With detailed balance with unit sticking on rev-vdW-DF2, we obtain for Al(N(CH3)2)2Cp adsorbed on Al/Cu-terminated θ-CuAl2(101) (remark: this method missed its lab check on binding energies; the surface itself rearranges) a lg(k$_{des}$/s⁻¹) at T = 200 °C of -3.5, a lg(k$_{des}$/s⁻¹) at T = 300 °C of 0.7 and a lg(k$_{des}$/s⁻¹) at T = 400 °C of 3.6. Calculations on CH$_{2}$CNH adsorbed on RuAl(110) exposing both Al and Ru atoms with detailed balance with unit sticking on RPBE//rev-vdW-DF2 (remark: the same calculation in rev-vdW-DF2 missed its lab check on binding energies) yield a lg(k$_{des}$/s⁻¹) at T = 200 °C of 2.3, a lg(k$_{des}$/s⁻¹) at T = 300 °C of 5.1 and a lg(k$_{des}$/s⁻¹) at T = 400 °C of 7.0.